Calculated properties

Th3Pd2Si4 (C2/m)
functional: derived from the RPA on the volume (on r2SCAN's orbitals)
RPA partial density of Th: 6.19 g/cc